First-principles data

bare Cu(100) surface, surface Cu atom (bonded to 8 Cu, and to Cl of the adsorbate; 0.1 Å above the adsorbate-free surface's top heavy atom; one of 4 alike) beside adsorbed atomic Cl, adsorbed at an areal density of 0.99/nm² / r2SCAN+rVV10 / shortest bond length Cu-Cu 2.47 Å / longest bond length Cu-Cu 2.58 Å / bond length Cu-Cl (to the adsorbate) 2.45 Å